{"compound": "triclinic TaNbO₂I₄", "space_group": "No. 1", "method": "DD-r²SCANH with spin-orbit coupling", "excess of the least direct gap over the band gap by DD-r2SCANH [eV]": 0.09}